## CoAs (P63/mmc)
PBEsol results
DOS within ~0.2 eV of E$_{F}$: 0.624 states/eV per atom
mean Fermi speed: 4.879 10⁵ m/s

## Si2CGe (Pmn21), +1.5% biaxial strain in the (001) plane, other dimensions held
revPBE+D3(BJ)+SOC results
DOS within ~0.2 eV of E$_{F}$: 0.121 states/eV per atom

## HfTiSe$_{2}$Te$_{2}$ (P3m1), (0001) plane strained biaxially by -1.5%, remaining dimensions unchanged
LDA results
DOS within ~0.2 eV of E$_{F}$: 0.324 states/eV per atom

## CoPtGeSi (Pm), at the lattice parameters of CoNiGeSi
WC results
DOS within ~0.2 eV of E$_{F}$: 0.253 states/eV per atom

## HfMo$_{2}$N$_{3}$ (P$\bar{3}$m1)
r²SCAN results
DOS within ~0.2 eV of E$_{F}$: 0.482 states/eV per atom

## AgCu$_{2}$Sn (F$\bar{4}$3m), pressurized to 4 GPa
PBEsol results
DOS within ~0.2 eV of E$_{F}$: 0.210 states/eV per atom
mean Fermi speed: 12.59 10⁵ m/s

## Ga$_{2}$Pb (P$\bar{3}$m1), at the lattice parameters of Al$_{2}$Pb
LAK results
DOS within ~0.2 eV of E$_{F}$: 0.458 states/eV per atom
mean Fermi speed: 12.72 10⁵ m/s

## Ti$_{2}$HfCN$_{2}$ (P3m1), (11$\bar{2}$0) biaxial strain, ε = -4.5%
PBE results
DOS within ~0.2 eV of E$_{F}$: 0.317 states/eV per atom
strain energy E$_{s}$: 81.64 meV per atom
average of the two in-plane principal stresses (tension taken as positive): -29.36 GPa

## HfMoN$_{2}$ (P$\bar{3}$m1), (10$\bar{1}$0) biaxial strain, ε = -0.8%
PBE results
remark: doubtful: the k-mesh, or the interpolation on it, may be too coarse
DOS within ~0.2 eV of E$_{F}$: 0.288 states/eV per atom
mean Fermi speed: 3.427 10⁵ m/s

## LuPd3 (Pm-3m)
revPBE results
remark: doubtful
DOS within ~0.2 eV of E$_{F}$: 0.556 states/eV per atom

## Ni$_{2}$GeSi (P2$_{1}$/m), (001) biaxial strain, ε = -2.4%
LDA results
DOS within ~0.2 eV of E$_{F}$: 0.311 states/eV per atom

## LiRhIn$_{2}$ (Fm$\bar{3}$m)
WC results
DOS within ~0.2 eV of E$_{F}$: 0.373 states/eV per atom
mean Fermi speed: 8.965 10⁵ m/s

## MgGa$_{2}$O$_{4}$ (I4/mmm)
PBE results
remark: doubtful
DOS within ~0.2 eV of E$_{F}$: 0.182 states/eV per atom

## NbMo (Cmmm)
LDA results
DOS within ~0.2 eV of E$_{F}$: 0.598 states/eV per atom
mean Fermi speed: 8.070 10⁵ m/s

## ω-Ta
PBEsol results
DOS within ~0.2 eV of E$_{F}$: 1.062 states/eV per atom
mean Fermi speed: 4.414 10⁵ m/s
C11: 304.0 GPa
C12: 169.2 GPa
C13: 89.87 GPa
C33: 431.1 GPa

## δ-TiH$_{2}$ (Fm$\bar{3}$m)
WC results
DOS within ~0.2 eV of E$_{F}$: 0.567 states/eV per atom
mean Fermi speed: 1.930 10⁵ m/s

## TiPdSi$_{2}$ (Pmc2$_{1}$), (100) biaxial strain, ε = -1%
r²SCAN results
DOS within ~0.2 eV of E$_{F}$: 0.381 states/eV per atom

## NbSnS2 (P63/mmc)
r²SCAN results
remark: doubtful
DOS within ~0.2 eV of E$_{F}$: 0.340 states/eV per atom

## B2 YRh, pressurized to 4 GPa
PW91 results
remark: doubtful
DOS within ~0.2 eV of E$_{F}$: 0.532 states/eV per atom
mean Fermi speed: 4.853 10⁵ m/s

## hcp Y
PBE results
DOS within ~0.2 eV of E$_{F}$: 1.986 states/eV per atom
mean Fermi speed: 2.573 10⁵ m/s
directionally averaged bare plasma frequency: 3.941 eV
unscreened plasma energy in the basal plane: 3.290 eV
unscreened plasma frequency along c: 4.994 eV
direction-averaged ρλ: 10.38 10⁻¹⁶ Ω m²

## MoGaAs (I4mm), (110) biaxial strain, ε = +0.8%
r²SCAN results
DOS within ~0.2 eV of E$_{F}$: 0.171 states/eV per atom
mean Fermi speed: 3.706 10⁵ m/s

## S (Pbam), uniaxial strain ∥ [001]: -1%
PBE+D3(BJ) results
DOS within ~0.2 eV of E$_{F}$: 0.474 states/eV per atom
mean Fermi speed: 7.545 10⁵ m/s
uniaxial stress σ (positive in tension): -2.611 GPa

## L10 AuCu, (001) biaxial strain, ε = -2%
r2SCAN+D4 results
DOS within ~0.2 eV of E$_{F}$: 0.295 states/eV per atom
mean Fermi speed: 11.38 10⁵ m/s

## B2 NiAl (Pm$\bar{3}$m)
r²SCAN results
DOS within ~0.2 eV of E$_{F}$: 0.396 states/eV per atom
mean Fermi speed: 7.630 10⁵ m/s
T$_{m}$: 2046 K
observed: melting point = 1682 °C, or 1955 K (B2, DTA)